First-principles data

compound; symmetry; functional; result
Li2ThF6; P321, no. 150; PBE0; "computed least direct gap 10.21 eV; density 5.84 g/cm³; energy above competing phases 63 meV/atom"
TeSeO3; Pnma; DFT-HSE06; computed least direct gap 1.79 eV
BaB2OF6; C2/c, no. 15; DFT-PBE; computed least direct gap 6.37 eV
Cs2BaI4; I-42d; DFT-HSE06; computed least direct gap 4.75 eV